Simulation summary

| Formula | System | Method | Remark | Result |
|---|---|---|---|---|
| fluorine-doped c-SrTiO$_3$ (Pm-3m) (F on 4.17% of O sites, 2.1×10²¹ F atoms per cm³) | neutral dopants on a regular lattice, r2SCAN cell of the dopant-free crystal, SOC off | LAK on r²SCAN geometries | the same calculation in HSE06 missed its lab check; forms that distort the whole host were lower | E$_F$ − E$_V$ 2.905 eV; electron optical mass 0.902 m₀; unscreened free-carrier plasma energy 1.79 eV |
| chlorine-doped ZnSe (F-43m) with a dopant concentration of 3.4×10²⁰ atoms/cm³ (1.56% of the selenium replaced) | neutral dopants on a regular lattice, r2SCAN cell of the dopant-free crystal, SOC off | DFT-r2SCAN | the same calculation in HSE06 missed its lab check | E$_F$ − E$_V$ 2.675 eV; energy upshift ΔE of the fundamental absorption edge 0.901 eV; electron optical mass 0.307 m₀; unscreened free-carrier plasma energy 1.24 eV |